DFT results

Compound	Symmetry	Theory	Remark	Result
Li5PO	P4/mmm	GGA-PBEsol	doubtful: the cell is unstable against strain in DFT	C11 125.9 GPa; C12 17.74 GPa; C13 26.28 GPa; C33 101.0 GPa; C44 -13.68 GPa
intermetallic TaCo5Zn4	P4/mmm	r2SCAN meta-GGA	doubtful: the cell is unstable against strain in DFT	C11 13.11 GPa; C12 170.6 GPa; C13 124.0 GPa; C33 192.5 GPa; C44 89.71 GPa
strontium zirconium nitride (SrZrN2)	I-42d	r2SCAN meta-GGA	doubtful: the cell is unstable against strain in DFT	C11 210.4 GPa; C12 64.60 GPa; C13 78.29 GPa; C33 69.36 GPa; C44 49.95 GPa
intermetallic MnRhPdGa	F-43m	GGA-PBEsol	doubtful: the cell is unstable against strain in DFT	C11 154.3 GPa; C12 207.4 GPa; C44 104.0 GPa
Pb4BeS3Se2	I4/mmm	GGA-PBEsol	doubtful: the cell is unstable against strain in DFT	C11 70.56 GPa; C12 35.23 GPa; C13 4.95 GPa; C33 64.33 GPa; C44 -5.61 GPa
intermetallic NiAuPd3Ga	P-6m2	PET-OMat-S (machine-learned potential)	-	C11 228.0 GPa; C12 150.9 GPa; C13 85.94 GPa; C33 281.0 GPa; C44 -1.41 GPa
CFN	I4mm	rVV10	-	C11 10.61 GPa; C12 10.42 GPa; C13 2.93 GPa; C33 33.43 GPa; C44 0.18 GPa
intermetallic VCuSn2	P4/mmm	PET-OMat-S (machine-learned potential)	not the ground state	C11 113.6 GPa; C12 64.94 GPa; C13 71.47 GPa; C33 127.2 GPa; C44 26.75 GPa
Pd2Ni2GeTa	P4mm	PET-OMat-S (machine-learned potential)	-	C11 163.6 GPa; C12 194.4 GPa; C13 145.9 GPa; C33 214.7 GPa; C44 41.50 GPa
lanthanum vanadate (LaVO4)	I41/a	PET-OMAD-S (machine-learned potential)	-	C11 162.8 GPa; C12 157.3 GPa; C13 81.76 GPa; C33 146.1 GPa; C44 23.49 GPa
Cs4CrSe4	I-42m	MACE-MPA-0+D3(BJ) (machine-learned potential)	-	C11 22.21 GPa; C12 8.70 GPa; C13 6.11 GPa; C33 33.23 GPa; C44 -0.03 GPa
intermetallic Hf3Nb3Ru4Ir2	P4/mmm	GGA-PBEsol	doubtful: the cell is unstable against strain in DFT	C11 332.4 GPa; C12 195.4 GPa; C13 177.8 GPa; C33 354.0 GPa; C44 74.57 GPa
barium nickel palladium phosphide (Ba2Ni3PdP8)	P-4m2	SevenNet-l3i5 (machine-learned potential)	-	C11 101.2 GPa; C12 120.4 GPa; C13 74.24 GPa; C33 130.8 GPa; C44 34.15 GPa
intermetallic Ir3PtAl4	R-3m	PET-OMat-S (machine-learned potential)	-	C11 283.7 GPa; C12 211.0 GPa; C13 139.2 GPa; C33 353.6 GPa; C44 -33.07 GPa
strontium nickel selenide (SrNiSe3)	P63mc	PET-MAD-S 1.6 (machine-learned potential)	-	C11 74.13 GPa; C12 50.28 GPa; C13 20.07 GPa; C33 38.42 GPa; C44 -13.90 GPa
Mg3Ag2P2S	P4/mmm	PET-OMAD-S (machine-learned potential)	-	C11 119.4 GPa; C12 55.37 GPa; C13 57.69 GPa; C33 133.8 GPa; C44 -8.65 GPa